Simulation summary

1. SnGeSi (P-3m1): MS2 density of states within about 0.2 eV of the Fermi level 0.190 states/eV per atom
2. Zr4Mo2C3 (P3m1), on the lattice of Ta4Mo2C3: HSE06 hybrid DFT density of states within about 0.2 eV of the Fermi level 0.797 states/eV per atom